Simulation summary

Within ωB97X-D3(BJ), gaseous BiOF (name: fluorooxobismuth) is found to have a Bi–O distance of 1.867 angstrom, a Bi–F distance of 2.021 angstrom and a F–Bi–O valence angle of 101 °.